Calculated properties

compound & symmetry & system & functional & remark & result & lab value \\
\hline
Sn₂Ge₃ & C2/m & Liᵢ⁰ defect, 30-atom cell, Ge-rich & DFT-LDA & doubtful: it includes the strain energy of another functional's geometry & E_f -0.2 eV & - \\
Co₂C & Pnnm & (110) face, 6.1 Å film & DFT (PBEsol) & - & average nearest-neighbour interatomic distance 1.854 Å; film thickness (nucleus to nucleus) 5.143 Å; minimum interatomic distance 1.821 Å & - \\
MgZn₃In₄As₄Se₄ & R3m & - & r2SCAN meta-GGA & - & hole conductivity effective mass (directional harmonic mean) 0.149 m_0; E_mix (ref. ZnInAsSe and MgInAsSe, both R3m) 2.237 meV atom⁻¹ & - \\
NbCoP & P-62m & - & HISS & - & calculated bandgap energy 0.0 eV & - \\
HfTa₅Ir₁₀ & P2/m & - & BEEF-vdW & doubtful: it includes the strain energy of another functional's geometry & ΔHf -0.6 eV per atom & - \\
Rh₅Ge₃ & - & (100) slab, about 14 Å thick & r2SCAN meta-GGA & - & electronic DOS in a window of about ±0.2 eV centered on the Fermi energy 0.606 states/eV per atom & - \\
Mg2STe & R3m & neutral S vacancy, 64-atom cell & r2SCAN meta-GGA & - & mean radial shift ⟨Δr⟩ of the defect's first neighbours (negative if inward) -0.066 Å; largest displacement magnitude among host-lattice atoms 0.469 Å & - \\
tetragonal double perovskite Cs₂AgAuCl₆ & - & - & HSE06 hybrid DFT & - & density ρ 4.082 g/cm3; average nearest-neighbour interatomic distance 2.618 Å; unit cell dimension a 7.463 Å; lattice parameter c 11.44 Å & a = 7.38, c = 11.01 Å (tetragonal perovskite superlattice) \\
MgLa₂Pd₃As₄ & C222 & Cu_{Pd} defect (4-fold site), 1 in 9 & r2SCAN meta-GGA & - & unit cell dimension a 6.224 Å; cell length b 6.239 Å; lattice parameter c 10.47 Å; ⟨dNN⟩ (dopant site, 4-fold coordination) 2.573 Å; ΔV_atom/V_atom -0.018 % & - \\
Co₃SiGe₂ & P-3m1 & - & PET-OMat-S (machine-learned potential) & - & transverse acoustic velocity vT in polycrystalline form 1.662 km/s; Debye temperature derived from elastic moduli 246.0 K & - \\
CaFeSbO₅ & C2/c & Ni_{Fe} defect, 1 in 4 & HSE06 hybrid DFT & - & ΔE_sub 2.1 eV & - \\
TiTaRu6 & P4/mmm & Pd substituting for Ru (next to 8 Ru and 4 Ti), 1 in 24 & r2SCAN meta-GGA & - & electronic DOS in a window of about ±0.4 eV centered on the Fermi energy 1.078 states/eV per atom & - \\